DFT results

crystal; symmetry; system; functional; result
Fe3Al8; C2/c; -; r2SCAN meta-GGA; B0 114 GPa
tetragonal Ca1 Zn11; I41/amd; -; r2SCAN meta-GGA; B0 85 GPa
tetragonal B1 Cu1 Hg2 Se4; I-42m; (211) facet; r2SCAN meta-GGA; surface energy 0.3 J/m²
Mg2MnF6; P42/mnm; -; r2SCAN+U; V/N 12 A^3/atom